DFT results

At the r2SCAN+rVV10 level, a polar o-phase (Pca21) HfO₂ (001) film with 6 layers of metal ions and vacuum on both sides (polar axis c, with 4 H2O taken up on each face per 26 Å² cell, faces named by its polarization as cut) (remark: this method missed its lab check; the film left that phase as it relaxed, and what it became depends on the search; rough, as the bare film leaves this phase) shows a [E(slab + n H₂O) − E(bare slab) − n E(H₂O)]/n of -1.197 eV.